First-principles data

compound, case, functional, remark, "segregation energy E_seg (zero: solute substituting in bulk IrAl, negative: bound) [eV]"
Ti substituting for Ir at the Σ5 (310)[001] symmetric tilt grain boundary in IrAl with the CsCl structure, "substituting for Ir 2.1 Å from the boundary plane, one solute atom per 0.85 nm²", r2SCAN meta-GGA, not checked against measurements, -0.24